Computed values

Zn6SSe2Te3 (Pm), neutral Se interstitial, 24-atom cell | HSE06@PBE | computed maximum gap around the Fermi energy: 2.032 eV | computed highest occupied to lowest unoccupied eigenvalue gap: 2.032 eV
ordered AlP0.4As0.6(1 0 0) surface (C2), t_film = 8.8 Å | HISS+SOC | computed min. direct gap: 1.169 eV
Pt3NiCuAl7 (Amm2), v_Al^× (site 4 of 5), supercell size: 24 atoms, reference: pure elements | mBEEF (remark: doubtful: it includes the strain energy of another functional's geometry) | ΔE_f: 2.67 eV
Ba7In3O2 (P2/m) | r2SCAN | lattice parameter a: 5.409 Å | b lattice parameter: 5.585 Å | unit cell dimension c: 13.58 Å
InAl3As3Sb (P3m1), Sb_As^× (next to 4 Al), supercell size: 32 atoms, reference: pure elements | LDA (remark: doubtful: it includes the strain energy of another functional's geometry) | ΔE_f: 0.48 eV
Sc3ZnO (Pm-3m), v_O^×, supercell size: 40 atoms, reference: pure elements | r2SCAN | ΔE_f: 7.48 eV
Y5PdIn4 (P4/mmm), (101) surface, 13.8 Å film | optB88-vdW | work function Φ: 3.80 eV
Sc2Ga3Al3N8 (Pm), v_N^× (next to 1 Al and 3 Sc), supercell size: 32 atoms | PBEsol (remark: doubtful: two programs disagree under PBEsol) | M_tot per cell: 0.999 μB